First-principles data

Within B3LYP, α-SSn is found to have a formation enthalpy of -0.46 eV/atom. Experimentally, SSn (Pnma) has a formation enthalpy of -24.3 kcal/mol (298 K).